First-principles data

2H-MoS2 (P63/mmc), Sr on Mo's site
functional: HSE
remark: a lower state may be missing; the carriers may be the host's own
transition level above valence band (-1/-2): 0.91 eV
transition level below conduction band (-1/-2): 0.54 eV

rhombohedral aluminum fluoride, chromium interstitial (Cr_i)
functional: DD-RSH-CAM
remark: a lower state may be missing; less sure for a partly filled d or f shell; the host's gap may be too wide; this method missed its lab check
transition level above valence band (+2/+1): 9.15 eV
transition level below conduction band (+2/+1): 6.37 eV
transition level above valence band (-2/-3): 14.96 eV
transition level below conduction band (-2/-3): 0.56 eV

HfZrO4 (HZO) (Pc), cobalt on the hafnium site (CoHf), net spin 4 μB at charge +1 and 5 μB at charge 0, in a metastable form at charge +1
functional: DD-r2SCAN
remark: the same atoms are lower as another defect; may be a broken-symmetry spin state; the host itself traps this carrier about as well
transition level above valence band (+1/0): 0.77 eV
transition level below conduction band (+1/0): 5.56 eV

wurtzite GaN (P63mc), interstitial Mo, net spin 2 μB at charge +2 and 1 μB at charge +1
functional: r²SCAN
remark: this method missed its lab check
transition level above valence band (+2/+1): 1.91 eV
transition level below conduction band (+2/+1): 0.46 eV

ferroelectric orthorhombic hafnium oxide, titanium on the hafnium site complexed with fluorine on the oxygen site (TiHf–FO), in its lowest form at each charge
functional: DD-r2SCAN
remark: not checked against measurements
transition level above valence band (0/-1): 5.23 eV
pressure coefficient of the transition level's height above the valence band (0/-1): 27 meV/GPa
pressure coefficient of the transition level's depth below the conduction band (0/-1): -15 meV/GPa

interstitial O in amorphous Ga-Zn oxide (Ga:Zn = 5:1), at a site where it rests at charge 0 as a peroxide ion, with O bonded to Ga at 1.84 Å, and O bonded to Ga at 1.87 Å, Ga at 1.93 Å
functional: HSE
remark: a learned potential made the glass; not checked against measurements, and a related check on crystals missed; one site in one model
transition level above valence band (0/-2): 1.74 eV

GaAs (gallium arsenide), arsenic vacancy defect complexed with carbon on the arsenic site (VAs–CAs), in its lowest form at each charge
functional: DD-r2SCAN
transition level above valence band (+2/0): 0.22 eV
pressure coefficient of the transition level's height above the valence band (+2/0): -91 meV/GPa
pressure coefficient of the transition level's depth below the conduction band (+2/0): 205 meV/GPa

S-substitutional C in freestanding ML 1T-PtS2
functional: rev-vdW-DF2
remark: such values missed their lab check
transition level above valence band (+1/0): -0.24 eV
transition level below conduction band (+1/0): 2.00 eV
transition level relative to the vacuum level (+1/0): -6.80 eV
transition level above valence band (0/-1): 1.93 eV
transition level below conduction band (0/-1): -0.17 eV
transition level relative to the vacuum level (0/-1): -4.64 eV

4H-silicon carbide, carbon vacancy defect complexed with magnesium on the silicon site (VC–MgSi), on the hexagonal site of C and the quasi-cubic site of Si, net spin 0 μB at charge 0 and 1 μB at charge -1
functional: DD-r2SCAN
transition level above valence band (0/-1): 2.35 eV
transition level below conduction band (0/-1): 1.16 eV

AlSb (aluminum antimonide), nickel interstitial (Ni_i)
functional: G0W0 from r2SCAN + r2SCAN+rVV10 relaxation energies
remark: a lower state may be missing; spin-orbit coupling matters here, and is left out; less sure for a partly filled d or f shell; a charge may not be stable; not converged with the cell's size; not checked against measurements
transition level above valence band (0/-2): 1.70 eV

In_Sn in a puckered SnS single layer without substrate
functional: HSE
remark: one charge is never the lowest in HSE06 (negative U); such values missed their lab check
transition level above valence band (+1/0): 1.09 eV
transition level below conduction band (+1/0): 1.14 eV
transition level relative to the vacuum level (+1/0): -4.12 eV
transition level above valence band (0/-1): 1.05 eV
transition level below conduction band (0/-1): 1.18 eV
transition level relative to the vacuum level (0/-1): -4.16 eV

2H-WS2 (P63/mmc), Rh on W's site
functional: G0W0 from r2SCAN + r2SCAN+rVV10 relaxation energies
remark: less sure for a partly filled d or f shell; not converged with the cell's size; not checked against measurements
transition level above valence band (+1/0): 0.12 eV
transition level above valence band (0/-1): 0.81 eV